Calculated properties

DFT (r2SCAN) run on Cd3HgSb4As4 in R3m, +4.5% biaxial strain in the (0001) plane finished: electronic DOS in a window of about ±0.4 eV centered on the Fermi energy = 0.371 states/eV per atom, mean in-plane stress (negative in compression) = 3.075 GPa
DFT (r2SCAN) run on Cd3 Se1 Te5 Zn3 in P3m1, +2% strain applied along the [0001] axis finished: lowest optical-branch frequency at the BZ center (negative for an imaginary mode) = 20.99 1/cm
r²SCAN+D3(BJ) run on zirconium trisulphide in P21/m, +1.5% strain applied along the [100] axis finished: calculated E_gap = 1.47 eV; vs measured: unstrained ZrS3 (monoclinic, P21/m): optical gap 2.17 eV (single crystal, optical transmission)
DFT-PBEsol run on Ag2 Y1 in I4/mmm (remark: without LO-TO splitting) finished: maximum zone-center phonon frequency (no LO-TO splitting) = 175 1/cm
r²SCAN+rVV10 run on Hf1 Mo1 Se2 Te2 in P-6m2 finished: volume per atom = 25.1 Å^3/atom
DFT (r2SCAN) run on GaAl5N4P2 in P3m1, at 3 GPa (remark: without LO-TO splitting) finished: maximum zone-center phonon frequency (no LO-TO splitting) = 767 1/cm
PET-OMAD-S (machine-learned potential) run on B2 N1 P1 in P3m1, under an applied pressure of 4 GPa finished: volume per atom = 8.5 Å^3/atom
rVV10 run on Sn2TiSe6 in C2/m finished: B0 = 34 GPa
vdW-DF3-opt2 run on PbGeTe3 in P-31m finished: volume per atom = 32.3 Å^3/atom
DFT (r2SCAN) run on Na1 S2 Tl1 in R-3m finished: formation energy per atom = -0.69 eV per atom
DFT (r2SCAN) run on Al1 Ca1 Ge2 Sn1 in Cm finished: volume per atom = 24.1 Å^3/atom
GFN1-xTB (tight binding) run on Ga5 N4 P1 in Imm2 finished: shear modulus (VRH average) = 47.00 GPa, Young's modulus E in the Hill approximation = 119.0 GPa, Poisson's ratio (Hill) = 0.266, Vickers hardness (empirical model) = 7.097 GPa, longitudinal sound speed in the polycrystalline material = 5.478 km s⁻¹, shear sound speed (polycrystalline) = 3.094 km s⁻¹
TPSS run on Mg4As2O in I4/mmm finished: formation energy per atom = -1.26 eV per atom
vdW-DF2 run on In3 N7 Sc4 in R-3m finished: conduction-band effective mass = 0.40 m0
SOGGA run on Hf2 S6 Zr1 in Cm, -1% strain applied along the [100] axis finished: calculated direct gap Eg,dir = 0.968 eV
DFT (r2SCAN) run on Ge1 Pb1 Te4 in I422, ε_biax = -0.5% in the (001) plane finished: volume per atom = 31.2 Å^3/atom
DFT-PBEsol run on Ge4 Ti4 V1 Zr3 in I-42m (remark: doubtful) finished: mixing energy relative to TiVGe and TiZrGe in the P4/nmm structure = 27.99 meV per atom
DFT (r2SCAN) run on C1 F1 La1 O3 in P-62m, +1.2% shear, axes [0001] and [11-20] finished: lowest optical-branch frequency at the BZ center (negative for an imaginary mode) = 54.32 1/cm, average high-frequency dielectric constant = 3.105, n∞ (orientational average) = 1.762
DFT-PBEsol run on InGa3NP2As in Pmm2, +1.5% biaxial strain in the (001) plane (remark: without LO-TO splitting) finished: maximum zone-center phonon frequency (no LO-TO splitting) = 543 1/cm
vdW-DF2 run on Al1 B3 N3 P1 in Cm (remark: doubtful) finished: hole conductivity effective mass (directional harmonic mean) = 0.441 m0
SCAN+rVV10 run on Ag1 Sb1 Sn1 in Amm2 finished: electronic DOS in a window of about ±0.2 eV centered on the Fermi energy = 0.380 states/eV per atom, average band velocity magnitude at EF = 9.842 10⁵ m/s
PBEsol+D3(BJ) run on Ag1 Ba1 La1 S3 in Cmcm, +3% strain applied along the [001] axis finished: volume per atom = 24.5 Å^3/atom
DFT-PBEsol run on ZrTiWSi6 in P2 finished: room-temperature resistivity = 17.6 μΩ·cm
DFT (LDA) run on ordered Hg0.25Zn0.5Cd0.25S0.25Se0.75 in Cm (remark: doubtful: it includes the strain energy of another functional's geometry) finished: formation energy per atom = -0.52 eV per atom
r²SCAN+SOC run on Rb2NaCdF6 in Fm-3m finished: volume per atom = 16.4 Å^3/atom
PBEsol+SOC run on Ag1 Fe1 Ni1 in I4mm, using the FeRhNi cell parameters finished: net magnetic moment μ = 1.04 μB/atom
PET-OMAD-S (machine-learned potential) run on Cu1 Ga1 Hg2 S2 Se2 in P1 finished: volume per atom = 23.1 Å^3/atom
DFT (r2SCAN) run on ordered Rb0.5K0.5ZnP in P-3m1 finished: volume per atom = 25.1 Å^3/atom
DFT (r2SCAN) run on CsGdO2 in P63/mmc finished: lowest optical-branch frequency at the BZ center (negative for an imaginary mode) = 34.85 1/cm
MACE-MPA-0 (machine-learned potential) run on Ni6Ga4MgAl in I4/mmm finished: formation energy per atom = -0.40 eV per atom
DFT-PBEsol run on Sn5STe4 in R-3m finished: shear modulus (VRH average) = 28.96 GPa, Young's modulus E in the Hill approximation = 72.69 GPa, single-crystal elastic constant C11 = 86.98 GPa, single-crystal elastic constant C12 = 24.87 GPa, single-crystal elastic constant C13 = 38.27 GPa, single-crystal elastic constant C33 = 68.29 GPa
SCAN run on PdNiIn2 in Fm-3m finished: electronic DOS in a window of about ±0.2 eV centered on the Fermi energy = 0.372 states/eV per atom, average band velocity magnitude at EF = 9.290 10⁵ m/s